First-principles data

Formula, Space group, Case, Functional, Bond length d of the most stretched Si–Si pair at a tensile strain of 0% [Å], Bond length d of the most stretched Si–Si pair at a tensile strain of 1% [Å], Bond length d of the most stretched Si–Si pair at a tensile strain of 2.5% [Å], Bond length d of the most stretched Si–Si pair at a tensile strain of 5% [Å], Bond length d of the most stretched Si–Si pair at a tensile strain of 7.5% [Å], Bond length d of the most stretched Si–Si pair at a tensile strain of 10% [Å]
cubic silicon (Si), "Fd-3m, No. 227", "relaxed [111] tensile loading at a fixed hydrostatic pressure of 8 GPa, with the pressurized crystal as the stress and strain reference", DFT (r2SCAN), 2.301, 2.313, 2.332, 2.367, 2.407, 2.451